Simulation summary

With r2SCAN on HSE06 geometries, we obtain for a complex of an aluminum substitutional on hafnium and an aluminum substitutional on hafnium (AlHf–AlHf) in ferroelectric orthorhombic HfO$_{2}$ (charge -1, spin 1/2, about C1 symmetry, nucleus: O with 1 Al at 1.87 Å and 2 Hf at 2.15 to 2.26 Å, 2.85 Å from the atom with the most spin) (remark: this charge is never the stable one; the electron may be partly the host's own; in a test radical the isotropic part was over 25% off the all-electron value) an isotropic hyperfine interaction with the oxygen-17 nucleus of -8.43 MHz and an anisotropic ¹⁷O hyperfine coupling constant b (A∥ = a + 2b) of -6.97 MHz.